First-principles data

Task: estimate the r2SCAN meta-GGA result for tetragonal La₂Ag₃AuGa₄ in P4̄m2.
Answer: average La Bader charge 1.59 e, average Ag Bader charge -0.70 e, average Au Bader charge -1.03 e and average Ga Bader charge -0.01 e

Q: What does r2SCAN meta-GGA give for orthorhombic CaRhPd in Imma?
A: The average Ca Bader charge is 1.36 e, the average Rh Bader charge is -0.69 e and the average Pd Bader charge is -0.67 e.

Task: estimate the r2SCAN meta-GGA result for triclinic Hf₆IrN in P1̄.
Answer: average Hf Bader charge 0.80 e, average Ir Bader charge -2.83 e and average N Bader charge -1.98 e

Task: estimate the r2SCAN meta-GGA result for Y4RhAl in F-43m.
Answer: average Y Bader charge 1.14 e, average Rh Bader charge -2.72 e and average Al Bader charge -1.64 e

Q: What does r2SCAN meta-GGA give for rhombohedral Zr₃Co₇Ni₂ in R3̄m?
A: The average Zr Bader charge is 1.53 e, the average Co Bader charge is -0.51 e and the average Ni Bader charge is -0.52 e.

Q: What does r2SCAN meta-GGA give for monoclinic K₂CAsPO₇ in P2₁/m?
A: The average K Bader charge is 0.89 e, the average C Bader charge is 2.35 e, the average As Bader charge is 1.83 e, the average P Bader charge is 3.85 e and the average O Bader charge is -1.40 e.

Q: What does r2SCAN meta-GGA give for DyCo12B6 in R-3m?
A: The average Dy Bader charge is 1.77 e, the average Co Bader charge is 0.04 e and the average B Bader charge is -0.38 e.

Task: estimate the r2SCAN meta-GGA result for tetragonal HfFeRh₄Zn₂ in P4/mmm.
Answer: average Hf Bader charge 1.74 e, average Fe Bader charge 0.72 e, average Rh Bader charge -0.78 e and average Zn Bader charge 0.33 e

Q: What does r2SCAN meta-GGA give for monoclinic Pd₆BAs₂ in P2₁/c?
A: The average Pd Bader charge is -0.08 e, the average B Bader charge is 0.33 e and the average As Bader charge is 0.06 e.

Task: estimate the r2SCAN meta-GGA result for trigonal InAlTeO₆ in P3̄1c.
Answer: average In Bader charge 2.09 e, average Al Bader charge 2.59 e, average Te Bader charge 3.47 e and average O Bader charge -1.36 e

Task: estimate the r2SCAN meta-GGA result for tetragonal BaPd₂SbP in I4/mmm.
Answer: average Ba Bader charge 1.31 e, average Pd Bader charge -0.35 e, average Sb Bader charge -0.21 e and average P Bader charge -0.40 e

Q: What does r2SCAN meta-GGA give for orthorhombic YSc₅Ni₆ in Cmmm?
A: The average Y Bader charge is 1.47 e, the average Sc Bader charge is 1.48 e and the average Ni Bader charge is -1.48 e.

Task: estimate the r2SCAN meta-GGA result for BaRhF5 in C2/c.
Answer: average Ba Bader charge 1.76 e, average Rh Bader charge 1.71 e and average F Bader charge -0.69 e

Task: estimate the r2SCAN meta-GGA result for rhombohedral Sr₃DyRhO₆ in R3̄c.
Answer: average Sr Bader charge 1.58 e, average Dy Bader charge 2.04 e, average Rh Bader charge 1.18 e and average O Bader charge -1.33 e

Q: What does r2SCAN+U give for monoclinic CrV₂O₆ in Pc?
A: The average Cr Bader charge is 1.94 e, the average V Bader charge is 2.29 e and the average O Bader charge is -1.09 e.

Task: estimate the r2SCAN+rVV10 result for monoclinic CsK₂BiCl₆ in C2/c.
Answer: average Cs Bader charge 0.87 e, average K Bader charge 0.87 e, average Bi Bader charge 1.75 e and average Cl Bader charge -0.73 e

Task: estimate the r2SCAN meta-GGA result for NaCuHfSe3 in Pnma.
Answer: average Na Bader charge 0.88 e, average Cu Bader charge 0.30 e, average Hf Bader charge 2.08 e and average Se Bader charge -1.08 e

Task: estimate the r2SCAN+rVV10 result for rhombohedral Ca₂PdIn in R3m.
Answer: average Ca Bader charge 1.27 e, average Pd Bader charge -1.59 e and average In Bader charge -0.94 e

Task: estimate the r2SCAN+rVV10 result for Y5Sb4P in I4/mmm.
Answer: average Y Bader charge 1.76 e, average Sb Bader charge -1.72 e and average P Bader charge -1.92 e

Q: What does r2SCAN+rVV10 give for K2CeScTe4 in P2/m?
A: The average K Bader charge is 0.79 e, the average Ce Bader charge is 1.70 e, the average Sc Bader charge is 1.74 e and the average Te Bader charge is -1.25 e.

Q: What does r2SCAN meta-GGA give for NaW2O5(AsO4) in P212121?
A: The average Na Bader charge is 0.91 e, the average W Bader charge is 3.15 e, the average As Bader charge is 2.88 e and the average O Bader charge is -1.12 e.

Task: estimate the r2SCAN meta-GGA result for Ca4Pd4Sn3 in C2/c.
Answer: average Ca Bader charge 1.39 e, average Pd Bader charge -1.09 e and average Sn Bader charge -0.40 e

Task: estimate the r2SCAN meta-GGA result for orthorhombic HfZr₂Ir₂CuAl₃ in Amm2.
Answer: average Hf Bader charge 1.68 e, average Zr Bader charge 1.64 e, average Ir Bader charge -3.00 e, average Cu Bader charge -2.59 e and average Al Bader charge 1.21 e

Task: estimate the r2SCAN+U+rVV10 result for triclinic TlAgMnCl₅ in P1̄.
Answer: average Tl Bader charge 0.80 e, average Ag Bader charge 0.80 e, average Mn Bader charge 1.48 e and average Cl Bader charge -0.62 e